Computed values

- Ir(211) surface reaction Cp + O → cyclo[CCHCHCHCH] + OH (all species adsorbed): harmonic transition-state theory on RPBE//rev-vdW-DF2 log10 of the forward rate constant in s⁻¹ (200 °C, per site at unit coverages) -8.3, log10 of the forward rate constant in s⁻¹ (300 °C, per site at unit coverages) -4.6, log10 of the forward rate constant in s⁻¹ (400 °C, per site at unit coverages) -1.9, log10 of the backward rate constant in s⁻¹ (300 °C, per site at unit coverages) 1.7
- dissociation of adsorbed CoH(PF$_3$)$_3$ into adsorbed Co(PF$_3$)$_3$ and H on the Co/Si-terminated CoSi(100) surface: harmonic transition-state theory on RPBE//rev-vdW-DF2 log10 of the forward rate constant in s⁻¹ (200 °C) 9.8, log10 of the forward rate constant in s⁻¹ (300 °C) 10.4, log10 of the forward rate constant in s⁻¹ (400 °C) 10.8, log10 of the backward rate constant in s⁻¹ (300 °C, per site at unit coverages) 12.0
- NHNH* → NHN* + H* on Mo(111): harmonic transition-state theory on rev-vdW-DF2 (remark: this method missed its lab check on barriers) log10 of the forward rate constant in s⁻¹ (200 °C) 7.9, log10 of the forward rate constant in s⁻¹ (300 °C) 8.8, log10 of the forward rate constant in s⁻¹ (400 °C) 9.4, log10 of the backward rate constant in s⁻¹ (300 °C, per site at unit coverages) 3.0, log10 of the reaction probability per collision from the gas (300 °C) 0.0
- CFO* → CO* + F* on W(110): harmonic transition-state theory on r2SCAN+rVV10//rev-vdW-DF2 (remark: the same calculation in rev-vdW-DF2 missed its lab check on barriers) log10 of the forward rate constant in s⁻¹ (200 °C) 10.2, log10 of the forward rate constant in s⁻¹ (300 °C) 10.7, log10 of the forward rate constant in s⁻¹ (400 °C) 11.0, log10 of the backward rate constant in s⁻¹ (300 °C, per site at unit coverages) -1.9